Simulation summary

Within r2SCAN+rVV10, the band of the O-H stretch of weakly hydrogen-bonded OH bonded to Si (the higher in wavenumber of 2 such; one mode per cell) at the reacting site after the step O-MoOCl3* + NH3 → O-MoOCl2(NH2)* + HCl (earlier: MoOCl4 binds at O-H and loses Cl as HCl) on α-cristobalite SiO2(101) slab bearing 4.9 single silanols (≡Si-OH) per square nanometer of surface (1.6 nm² supercell) (remark: the product may have lower forms) is found to have a mean length of the stretching bonds of 0.964 Å, a Cartesian force constant between the bond's two atoms (along the bond) of 49.1 eV/Å² and a hydrogen-bond length from H to O of 2.60 Å.